With GAM, we obtain for BaCaNi (P21/m) (+2% uniaxial strain along [100], other dimensions held) a ΔE vs. the undeformed cell of 0.949 meV per atom and a longitudinal stress in uniaxial tension (+) or compression (−) of 0.574 GPa.